At the r²SCAN+D3(BJ) level, an isolated sheet of InS (space group P6<sub>3</sub>/mmc, no. 194) (layer count 2) shows a CBM depth below vacuum of 4.49 eV.

According to HSE03, the neutral silicon vacancy (next to 3 Ge and 1 Si) in GeSi<sub>3</sub> (space group R3m, no. 160) (in-plane biaxial strain of +1%, (0001) orientation (pseudocubic {111}), 52-atom simulation cell) has a maximum local spin moment of 0.176 Bohr magnetons.

According to PBE, the (11-20) surface of In2GaP2Sb (space group P3m1) (4.3 Å film) has a CBM depth below vacuum of 3.68 eV.

According to r2SCAN, a thin (100)-oriented layer of CoCuAl (t ≈ 7 Å, outermost Al atoms replaced with Sn) has a density of states within about 0.2 eV of the Fermi energy of 0.593 states/eV per atom, a spin polarisation in the vicinity of the Fermi level of -33.27 % and a maximum local spin moment of 1.776 Bohr magnetons.

According to LDA, Ti<sub>2</sub>Ag (001) (space group I4/mmm, no. 139) (11.9 Å thin film) has a work function Φ of 4.27 eV.

According to PBEsol, PdSn<sub>4</sub> (110) (space group Ccce, no. 68) (11.2 Å thin film) has a density of states within about 0.2 eV of the Fermi energy of 0.411 states/eV per atom.

According to r²SCAN+D3(BJ), TaMoS<sub>3</sub>Te (space group P3m1, no. 156) (remark: doubtful) has a density of states within about 0.4 eV of the Fermi energy of 0.366 states/eV per atom.

According to PBE, MnFeCo (100) (space group Fmm2, no. 42) (6.8 Å thin film) (remark: doubtful: it includes the strain energy of another functional's geometry) has a γ<sub>surf</sub> of 2.42 J/m^2.

According to PBE, a neutral Sb vacancy in Ga2AlAs2Sb (space group Imm2) (30-atom cell, from the pure elements) (remark: doubtful: it includes the strain energy of another functional's geometry) has a formation enthalpy of 1.62 eV.

According to PBEsol, neutral antisite iron on the cobalt sublattice in Fe<sub>2</sub>Co (space group R32, no. 155) (supercell size: 24 atoms, chemical potential limit: Fe-rich) has a formation enthalpy of -0.05 eV.

At the WC level, a bismuth atom occupying a tungsten lattice site in a sheet of WTe<sub>2</sub> (-0.75% in-plane biaxial strain, 14.3% Bi doping) (remark: doubtful) shows a net μ<sub>spin</sub> per cell of 0.131 Bohr magnetons and a maximum local spin moment of 0.007 Bohr magnetons.

According to r2SCAN, neutral interstitial sodium in ferroelectric NaNO<sub>2</sub> (supercell of 32 atoms) has a computed largest eigenvalue gap in the neighborhood of the Fermi level of 2.329 eV and a computed energy separation between the highest filled and lowest empty states of 0.000 eV. In experiments on undoped NaNO2 (Imm2), the optical gap is 3.14 eV (293 K).

According to r2SCAN, CuCrHfSe<sub>4</sub> (space group P2/m, no. 10) has a maximum local spin moment of 3.073 Bohr magnetons.

According to PBE+D3(BJ), W<sub>2</sub>MoS<sub>3</sub>Se<sub>3</sub> (space group Cm, no. 8) has a computed min. direct gap of 1.288 eV.

According to PBEsol, the (100) surface of SrCaTi2O6 (space group I-42m) (10.9 Å film) has a computed min. direct gap of 2.574 eV.

At the PBE level, a sulfur atom occupying a carbon lattice site in Nb<sub>2</sub>C (space group P-3m1, no. 164) (with 16.7% sulfur) shows a cell parameter a of 3.187 Å, a unit cell dimension c of 4.988 Å, an average distance from the dopant site to its 6 nearest neighbors of 2.349 Å and a relative change in volume per atom of 3.708 %.

According to MACE-MPA-0 (machine-learned potential), Sb substituting for Zr (site 2 of 2) in CaCeZr2O7 (space group Imma) (1 in 8) has a substitution energy of 4.74 eV.

At the optB88-vdW level, the (110) surface of CoNiCu (space group Imm2) (10.1 Å film) shows a net magnetic moment μ of 0.76 μB/atom.

At the PBEsol level, TiNiGeSi (100) (space group Pmn2<sub>1</sub>, no. 31) (7.7 Å thin film) shows a density of states within about 0.2 eV of the Fermi energy of 0.537 states/eV per atom.

At the LDA level, Bi<sub>2</sub>O<sub>2</sub>Se (101) (space group I4/mmm, no. 139) (7.3 Å thin film) shows a computed energy gap of 1.70 eV.

At the r²SCAN+D3(BJ)-ATM level, neutral interstitial silicon in HfZr<sub>2</sub>TiSi<sub>4</sub> (space group Pm, no. 6) (32-atom cell, chemical potentials of the pure elements) shows a formation enthalpy of 4.07 eV.

According to PBEsol, Si<sub>3</sub>C<sub>2</sub>Ge (100) (space group Imm2, no. 44) (8.0 Å thin film) has an average nearest-neighbor distance ⟨d<sub>NN</sub>⟩ of 1.949 Å, a film thickness (nucleus to nucleus) of 7.917 Å and a shortest interatomic distance of 1.802 Å.

At the r2SCAN level, an isolated sheet of HfZrSeSTe<sub>2</sub> shows a mixing energy relative to isostructural HfZrSe<sub>2</sub>Te<sub>2</sub> and HfZrS<sub>2</sub>Te<sub>2</sub> sheets of 1.615 meV/atom.

According to HSE06, the neutral tellurium vacancy (next to 4 Zn) in CdZn<sub>5</sub>S<sub>3</sub>Te<sub>3</sub> (space group P3m1, no. 156) (supercell of 36 atoms) has a computed largest eigenvalue gap in the neighborhood of the Fermi level of 0.615 eV and a computed energy separation between the highest filled and lowest empty states of 0.615 eV.